{"formula": "AlTi4Si2N8", "sg": "R3m, no. 160", "xc": "GGA-PBEsol", "magnetic moment [μ_B/atom]": 0.00}
{"formula": "FeNiBe2", "sg": "P4/mmm", "case": "(210) surface", "xc": "r²SCAN", "work function [eV]": 4.41}
{"formula": "bismuth oxytelluride (Bi2O2Te)", "sg": "I4/mmm, no. 139", "xc": "r²SCAN", "bulk modulus B0 [GPa]": 80}
{"formula": "Mg2AsI6Br", "sg": "P-1", "case": "wavelength: 589", "xc": "HSE", "refractive index n at 589 nm from the HSE06 band structure": 2.36, "birefringence at 589 nm from the HSE06 band structure": 0.206}
{"formula": "Li2CuVSe2S2", "sg": "Cmm2, no. 35", "xc": "HSE", "theoretical Eg [eV]": 2.00}
{"formula": "AcAuO2", "sg": "R-3m, no. 166", "xc": "r2SCANh, of the electrons alone, at long wavelengths", "birefringence magnitude": 0.009, "refractive index": 2.037}
{"formula": "Li3GaGe2", "sg": "Cmcm", "case": "wavelength: 633, thickness: 10", "xc": "r²SCAN", "plasma energy (minimum over polarisation directions) [eV]": 3.26, "second-largest principal plasma energy ħω_p as a fraction of the largest": 0.36, "reflectivity R(λ = 633 nm) [%]": 57, "−Re(ε)/Im(ε) at a wavelength of 633 nm": 0.08, "L*": 81, "red–green coordinate a*": -1}
{"formula": "HgCdAs2P2", "sg": "P4_1, no. 76", "xc": "r²SCAN", "elastic shear modulus [GPa]": 26, "E [GPa]": 67}
{"formula": "PtCu3Be4", "sg": "I4/mmm", "xc": "r²SCAN", "bulk modulus B0 [GPa]": 168}
{"formula": "ScTiTaMoC4", "sg": "P6_3mc, no. 186", "xc": "r²SCAN", "bulk modulus B0 [GPa]": 272}
{"formula": "iridium diphosphide (IrP2)", "sg": "Fdd2, no. 43", "xc": "r²SCAN", "volume per atom [Å³/atom]": 15.3}
{"formula": "Y2BiO2", "sg": "Cmce, no. 64", "case": "temperature: 300, bands: hse06, doping: 20", "xc": "Boltzmann transport at a constant relaxation time (r2SCAN's bands fitted to HSE06's, with spin-orbit coupling)", "CRTA Seebeck coefficient α at an n-type carrier density of 10²⁰ cm⁻³ and 300 K [uV/K]": 15, "electron conductivity effective mass m*c (n = 10²⁰ cm⁻³, T = 300 K) [m_e]": 0.27, "Nv*K* for electrons (n = 10²⁰ cm⁻³, T = 300 K)": 9.4, "p-type Seebeck coefficient S (CRTA, p = 10²⁰ cm⁻³, T = 300 K) [uV/K]": 16, "conductivity effective mass at a hole concentration of 10²⁰ cm⁻³ and 300 K [m_e]": 0.11, "Fermi surface complexity factor at 300 K for a hole concentration of 10²⁰ cm⁻³": 21.4}
{"formula": "Pt16Sn15S17", "sg": "R3, no. 146", "xc": "r²SCAN", "elastic shear modulus [GPa]": 65, "E [GPa]": 166}
{"formula": "AlSiCN", "sg": "Pmc21", "xc": "r²SCAN", "density [g/cc]": 3.24, "formation energy ΔEcp relative to the most competing phases [meV/atom]": 20, "atomization energy per atom [eV per atom]": 6.11}
{"formula": "AuCdIn", "sg": "R-3m", "xc": "r²SCAN", "magnetic moment [μ_B/atom]": 0.00}
{"formula": "ZnIn2SnP4", "sg": "P-42m, no. 111", "xc": "r²SCAN", "bulk modulus B0 [GPa]": 71}